First-principles data

We ran HSE06 on r2SCAN geometries on an ordered alloy with Si on 1 of 8 Ga sites in gallium arsenide (GaAs) [F4̄3m, no. 216] (neutral Ga₇SiAs₈ supercell, space group F4̄3m, (111)[112̄] shear, all other stress components relaxed) (remark: not checked against measurements; a rough estimate, from a coarse k-mesh; another distortion may set in much earlier; earlier instabilities weren't tested) and found that its theoretical shear strength estimated at the r2SCAN peak-stress strain is 5.65 GPa.